Simulation summary

With r²SCAN+rVV10, we obtain for rhombohedral Sn3SrSe4 (R-3m, no. 166) a magnetic moment per atom of 0.0 Bohr magnetons per atom. With r²SCAN+rVV10, we obtain for monoclinic AlAgSeS (Cc, no. 9) a κph,a (300 K, r2SCAN BTE) of 0.74 W m⁻¹ K⁻¹, a b-axis κl at T = 300 K obtained by solving the BTE with the r²SCAN functional of 0.67 W m⁻¹ K⁻¹, a c-axis κ_lat at 300 K from first-principles Boltzmann transport (r²SCAN) of 0.85 W m⁻¹ K⁻¹, a phonon mean free path at 50% cumulative lattice thermal conductivity at 300 K (BTE, r2SCAN) of 3.7 nm, a directionally averaged lattice thermal conductivity κl at 300 K for a monoisotopic composition (Peierls–Boltzmann equation, r2SCAN) of 0.73 W m⁻¹ K⁻¹ and a proportion of heat-carrying phonon scattering due to four-phonon interactions in an r2SCAN BTE calculation at 300 K of 29.1 %.